1. intermetallic ScMg (Pm-3m), in the unit cell of ScAg: GGA-PBEsol mean distance to the nearest neighbour 2.929 Å, mean distance from the Mg site to its 8 nearest neighbours 2.929 Å